Crystal	System	Functional	Remark	O contribution to the valence band maximum	N contribution to the valence band maximum	W contribution to the valence band maximum	Relative contribution of Ti orbitals to the CB edge
anatase-phase TiO2 with 1 Ti replaced by W and 2 O replaced by N in a cell of 8 formula units	lowest-energy configuration in the search, zero-stress geometry, symmetry Cm	r2SCAN+rVV10	not checked against measurements	0.41	0.40	0.14	0.93